At the optB86b-vdW level, Ti5Nb2NiSi8 in Pm (+2% biaxial strain in the (001) plane) shows a calculated band gap of 0.00 eV.
At the DFT (PBE) level, strontium titanium iridium sulfide (Sr₂TiIrS₆) in I4/m (at 6 GPa) shows a volume of 19.6 Å³ per atom.
According to HSE06@PBE, BaSrZr2O6 in P4/mmm has a calculated band gap of 5.13 eV.
According to DFT (PBEsol), indium gallium aluminum oxide (InGa₂AlO₆) in Cm ([010] axis strained uniaxially by +2%) has an energy relative to the unstrained cell of 3.312 meV/atom and a uniaxial stress, positive in tension of 4.738 GPa.
According to DFT (PBEsol), HCoSe2 in Cmcm (on the lattice of HFeSe2) has a mean distance to the nearest neighbour of 2.049 Å and a mean distance from the Co site to its 6 nearest neighbours of 2.355 Å.
According to PBE0@PBE, MgZnSe2 in P63mc (+3.6% biaxial strain in the (0001) plane) has a calculated smallest direct gap of 3.063 eV.
According to DFT (r2SCAN), Ti3VO8 in P-4m2 (+3% uniaxial strain along [001]) has a magnetic moment of 0.08 μB per atom.
According to PBE+U, niobium tin oxide (NbSn₂O₆) in P3̄m1 has a density of states within about 0.2 eV of the Fermi level of 0.332 states/eV per atom.